Simulation summary

α-SnSe (space group Pnma), +3.6% shear strain between [100] and [010] | DD-RSH-CAM | computed Eg 0.96 eV [expt.: unstrained SnSe (Pnma): band gap = 0.9 eV (indirect)]
trigonal HfSn4Se10 (space group P-3m1, trigonal), under biaxial strain of +1% in the (0001) plane | rev-vdW-DF2 | CBM effective mass 0.38 m_e
tetragonal PtCuAl6 (space group P4/mmm, tetragonal), P = 6 GPa | BLYP | computed Eg 0.00 eV
tetragonal CrPd9Au2 (space group I4/mmm, tetragonal), I4/mmm site ordering, fraction of unlike pairs = 67% | MACE-MPA-0 (machine-learned potential) | G_Hill 50.30 GPa | modulus of elasticity (Hill average) 135.1 GPa | Γ-point frequency of the computational cell's topmost phonon branch 203.1 1/cm | E − E(P4/mmm ordering) 10.67 meV atom⁻¹ | ν_VRH 0.343 | longitudinal acoustic velocity (polycrystalline average) 4.139 km/s
orthorhombic Li6TaBiO8 (space group Fmm2, orthorhombic), -3% uniaxial deformation along [010] | hybrid DFT (HSE06) | volume 9.6 Å³/atom
trigonal CsCdInCl6 (space group P312, trigonal) | DFT (r2SCAN) (remark: without LO-TO splitting) | highest Γ-point phonon frequency 268 1/cm
trigonal ScGe2InTe5 (space group P3m1, trigonal) | r2SCAN+rVV10 | theoretical density 6.012 g/cm3 | average nearest-neighbour interatomic distance 2.905 Å | lattice constant a 4.203 Å | lattice parameter c 17.03 Å | mean distance d_avg of the 6 nearest atoms from the In site 3.017 Å
tetragonal SiSn (space group P4_122, tetragonal), +3.6% shear, axes [100] and [001] | SG4 | E_strained − E_unstrained 3.835 meV atom⁻¹ | τ_shear 1.340 GPa